Within HSE06, Ga3VO7 (R3m) (+2% biaxial strain in the (11-20) plane, other dimensions held) is found to have a computed E_g^dir of 4.953 eV. YPt (Cmcm) was studied in HSE06, where its cell volume per atom equals 22.1 A^3/atom.